First-principles data

| compound | symmetry | functional | reflectivity at 450 nm [%] | reflectivity at 550 nm [%] | reflectivity at 633 nm [%] | reflectivity at 650 nm [%] |
|---|---|---|---|---|---|---|
| Li3TbBi2 | P-3m1, no. 164 | DFT (r2SCAN) | 45 | 42 | 46 | 47 |
| La2YCu6 | P6/mmm, no. 191 | DFT (r2SCAN) | 43 | 61 | 78 | 79 |
| ordered Zr0.5Ti0.5Ni2 | F-43m, no. 216 | DFT (r2SCAN) | 56 | 63 | 69 | 69 |
| ScTeS | Cmcm, no. 63 | r²SCAN+rVV10 | 29 | 34 | 31 | 31 |
| MgAgZnAl2 | I4mm, no. 107 | DFT (r2SCAN) | 72 | 70 | 69 | 69 |
| Y4PtIn12 | Im-3m | DFT (r2SCAN) | 64 | 67 | 64 | 63 |
| Ti2MnGe2 | P4/mbm, no. 127 | DFT (r2SCAN) | 46 | 49 | 50 | 50 |
| HgSn3SbAs | P21/m, no. 11 | r²SCAN+rVV10 | 81 | 81 | 80 | 80 |
| BaNi6B4 | P-3m1, no. 164 | DFT (r2SCAN) | 40 | 47 | 48 | 48 |
| Au12In3Ga | P4/mmm | DFT (r2SCAN) | 58 | 71 | 75 | 75 |
| Mg6AgSn5 | Cmmm, no. 65 | DFT (r2SCAN) | 74 | 72 | 80 | 81 |
| CaAu6In5 | C2/m | DFT (r2SCAN) | 72 | 74 | 76 | 77 |